crystal, space group, functional, remark, highest-frequency Γ mode without LO–TO splitting [cm^-1]
magnesium mercury sulfide (MgHgS2), R-3m, DFT-HSE06, without LO-TO splitting, 393
KHO, Cmc21, DFT-r2SCAN, without LO-TO splitting, 3579
CaZrSn2O7, C2, MACE-MPA-0 (machine-learned potential), without LO-TO splitting, 771
gold gallium aluminum selenide (Au2GaAlSe4), I-42m, optPBE-vdW, without LO-TO splitting, 330